{"formula": "Cu2AgNaO4", "sg": "P-1", "xc": "Boltzmann equation in r2SCAN+U", "remark": "without scattering by spins", "ratio of the largest to the smallest principal lattice thermal conductivity at 300 K in r2SCAN with a Hubbard U correction": 3.1, "smallest principal value of the r2SCAN+U lattice thermal conductivity tensor at 300 K [W m⁻¹ K⁻¹]": 6.76, "orientation-averaged phonon thermal conductivity at T = 300 K from r²SCAN+U Boltzmann transport calculations [W m⁻¹ K⁻¹]": 12.62}
{"formula": "VCaP4O12", "sg": "C2/c", "xc": "Boltzmann equation in r2SCAN+U", "remark": "without scattering by spins", "ratio of the largest to the smallest principal lattice thermal conductivity at 300 K in r2SCAN with a Hubbard U correction": 1.3, "smallest principal value of the r2SCAN+U lattice thermal conductivity tensor at 300 K [W m⁻¹ K⁻¹]": 1.04, "orientation-averaged phonon thermal conductivity at T = 300 K from r²SCAN+U Boltzmann transport calculations [W m⁻¹ K⁻¹]": 1.24}
{"formula": "VMg2O3", "sg": "P-3m1", "xc": "Boltzmann equation in r2SCAN+U", "remark": "without scattering by spins", "ratio of the largest to the smallest principal lattice thermal conductivity at 300 K in r2SCAN with a Hubbard U correction": 1.4, "smallest principal value of the r2SCAN+U lattice thermal conductivity tensor at 300 K [W m⁻¹ K⁻¹]": 24.99, "orientation-averaged phonon thermal conductivity at T = 300 K from r²SCAN+U Boltzmann transport calculations [W m⁻¹ K⁻¹]": 31.06}
{"formula": "Fe2O5P", "sg": "C2/c", "xc": "Boltzmann equation in r2SCAN+U", "remark": "without scattering by spins", "ratio of the largest to the smallest principal lattice thermal conductivity at 300 K in r2SCAN with a Hubbard U correction": 1.5, "smallest principal value of the r2SCAN+U lattice thermal conductivity tensor at 300 K [W m⁻¹ K⁻¹]": 3.37, "orientation-averaged phonon thermal conductivity at T = 300 K from r²SCAN+U Boltzmann transport calculations [W m⁻¹ K⁻¹]": 4.28}
{"formula": "Mo2NaRbO4", "sg": "P2/m", "xc": "Boltzmann equation in r2SCAN+U", "remark": "without scattering by spins", "ratio of the largest to the smallest principal lattice thermal conductivity at 300 K in r2SCAN with a Hubbard U correction": 2.3, "smallest principal value of the r2SCAN+U lattice thermal conductivity tensor at 300 K [W m⁻¹ K⁻¹]": 1.71, "orientation-averaged phonon thermal conductivity at T = 300 K from r²SCAN+U Boltzmann transport calculations [W m⁻¹ K⁻¹]": 3.12}
{"formula": "MoZnBaF7", "sg": "P21/c", "xc": "Boltzmann equation in r2SCAN+U", "remark": "without scattering by spins", "ratio of the largest to the smallest principal lattice thermal conductivity at 300 K in r2SCAN with a Hubbard U correction": 1.2, "smallest principal value of the r2SCAN+U lattice thermal conductivity tensor at 300 K [W m⁻¹ K⁻¹]": 1.31, "orientation-averaged phonon thermal conductivity at T = 300 K from r²SCAN+U Boltzmann transport calculations [W m⁻¹ K⁻¹]": 1.42}
{"formula": "V2La5O12", "sg": "C2", "xc": "Boltzmann equation in r2SCAN+U", "remark": "without scattering by spins", "ratio of the largest to the smallest principal lattice thermal conductivity at 300 K in r2SCAN with a Hubbard U correction": 1.3, "smallest principal value of the r2SCAN+U lattice thermal conductivity tensor at 300 K [W m⁻¹ K⁻¹]": 1.99, "orientation-averaged phonon thermal conductivity at T = 300 K from r²SCAN+U Boltzmann transport calculations [W m⁻¹ K⁻¹]": 2.34}